{"compound": "tetragonal ordered In0.5Ga0.125Al0.375Sb", "space_group": "I-4m2", "method": "r²SCAN+D4", "hole mass (harmonic mean over directions) [m_e]": 0.093}
{"compound": "Sn2PbSiO8", "space_group": "C2/m", "method": "AM05", "remark": "doubtful: the gap is so narrow that the bands may be inverted", "hole mass (harmonic mean over directions) [m_e]": 1.621}
{"compound": "orthorhombic ordered Hg0.5Zn0.5S", "space_group": "Pmc2_1", "method": "DFT (r2SCAN)", "hole mass (harmonic mean over directions) [m_e]": 0.308}
{"compound": "rhombohedral NaCuF2", "space_group": "R-3m", "method": "DFT-PBEsol", "remark": "doubtful", "hole mass (harmonic mean over directions) [m_e]": 7.529}
{"compound": "tetragonal AgTlTe", "space_group": "P4/nmm", "method": "DFT (r2SCAN)", "hole mass (harmonic mean over directions) [m_e]": 0.446, "energy relative to the Pnma structure [meV/atom]": 9.40}
{"compound": "LiMgTeI", "space_group": "P3m1", "method": "hybrid DFT (HSE06)", "remark": "doubtful", "hole mass (harmonic mean over directions) [m_e]": 0.481}
{"compound": "monoclinic ordered Ba2AuAs0.5P0.5", "space_group": "P2/m", "method": "HISS", "remark": "doubtful", "hole mass (harmonic mean over directions) [m_e]": 1.135}
{"compound": "tetragonal Cs2TeCl4Br2", "space_group": "I4/mmm", "method": "DFT (r2SCAN)", "hole mass (harmonic mean over directions) [m_e]": 1.498}
{"compound": "triclinic Ga2Si4O11", "space_group": "P-1", "method": "HSE06+D3(BJ)", "remark": "doubtful", "hole mass (harmonic mean over directions) [m_e]": 4.608}
{"compound": "orthorhombic ordered Cd0.25Zn0.75S0.75Se0.25", "space_group": "Pmm2", "method": "DFT (r2SCAN)", "hole mass (harmonic mean over directions) [m_e]": 0.372}
{"compound": "trigonal Li3Lu2ScSe6", "space_group": "P-31m", "method": "TASK", "hole mass (harmonic mean over directions) [m_e]": 0.438}
{"compound": "monoclinic Ba2SrTl3S3Cl3", "space_group": "Cm", "method": "r²SCAN+rVV10", "hole mass (harmonic mean over directions) [m_e]": 0.997, "highest zone-centre vibration of the computed cell [cm⁻¹]": 217.3, "energy of mixing from SrTlSCl and BaTlSCl in the R3m structure [meV/atom]": -0.334}
{"compound": "monoclinic BaSr4N2S2", "space_group": "C2/m", "method": "DFT (r2SCAN)", "hole mass (harmonic mean over directions) [m_e]": 1.985, "highest zone-centre vibration of the computed cell [cm⁻¹]": 380.9, "energy of mixing from Sr5N2S2 and Ba5N2S2 in the C2/m structure [meV/atom]": 6.300}
{"compound": "Mg5STe4", "space_group": "R3m", "method": "DFT-PBEsol", "hole mass (harmonic mean over directions) [m_e]": 0.474}
{"compound": "monoclinic SrCoS2O8", "space_group": "C2/m", "method": "HISS", "remark": "doubtful", "hole mass (harmonic mean over directions) [m_e]": 5.052}
{"compound": "monoclinic YSc2In3Te4S2", "space_group": "C2", "method": "DFT-PBEsol", "hole mass (harmonic mean over directions) [m_e]": 0.305, "highest zone-centre vibration of the computed cell [cm⁻¹]": 276.4}
{"compound": "Ca2MgPAs", "space_group": "Cmc21", "method": "HLE17", "hole mass (harmonic mean over directions) [m_e]": 1.818}
{"compound": "trigonal LiHgBiF6", "space_group": "P3", "method": "vdW-DF3-opt1", "hole mass (harmonic mean over directions) [m_e]": 1.837}
{"compound": "monoclinic CsNa2Sc3Se6", "space_group": "Cm", "method": "DFT (r2SCAN)", "remark": "doubtful", "hole mass (harmonic mean over directions) [m_e]": 0.497}
{"compound": "monoclinic BaAlGaO4", "space_group": "Cc", "method": "AM05", "hole mass (harmonic mean over directions) [m_e]": 1.685}
{"compound": "orthorhombic MgGePAs", "space_group": "I2_12_12_1", "method": "GLLB-SC", "hole mass (harmonic mean over directions) [m_e]": 0.289}
{"compound": "hexagonal Mg3BN3", "space_group": "P6_3/m", "method": "DFT-PBEsol", "hole mass (harmonic mean over directions) [m_e]": 1.955, "shear modulus (Hill average) [GPa]": 91.96, "Young's modulus (Hill average) [GPa]": 226.1, "elastic constant C11 [GPa]": 288.6, "elastic constant C12 [GPa]": 64.73}
{"compound": "trigonal LiHgSBr", "space_group": "P3m1", "method": "DFT (r2SCAN)", "remark": "doubtful", "hole mass (harmonic mean over directions) [m_e]": 0.200}
{"compound": "cubic KTlGeCl6", "space_group": "F-43m", "method": "mTASK", "remark": "doubtful", "hole mass (harmonic mean over directions) [m_e]": 2.001}
{"compound": "trigonal NaSrTlCl6", "space_group": "P312", "method": "DFT-PBEsol", "remark": "doubtful", "hole mass (harmonic mean over directions) [m_e]": 1.788}
{"compound": "LiYC", "space_group": "F-43m", "method": "TASK", "hole mass (harmonic mean over directions) [m_e]": 0.848}
{"compound": "CaAgTeI", "space_group": "R-3m", "method": "DFT (LDA)", "hole mass (harmonic mean over directions) [m_e]": 0.455}
{"compound": "monoclinic PtSnS2Se", "space_group": "C2/m", "method": "rVV10", "hole mass (harmonic mean over directions) [m_e]": 1.007}
{"compound": "rhombohedral ordered MgS0.6Se0.2Te0.2", "space_group": "R3m", "method": "DFT (r2SCAN)", "hole mass (harmonic mean over directions) [m_e]": 0.491}
{"compound": "triclinic KCdSbBrF5", "space_group": "P1", "method": "SG4", "remark": "doubtful", "hole mass (harmonic mean over directions) [m_e]": 4.012}
{"compound": "Sc3HF2Br3I3", "space_group": "Cm", "method": "r²SCAN+D3(BJ)", "remark": "doubtful", "hole mass (harmonic mean over directions) [m_e]": 0.674}
{"compound": "rhombohedral BaPb2I6", "space_group": "R-3m", "method": "r²SCAN+rVV10", "hole mass (harmonic mean over directions) [m_e]": 1.994}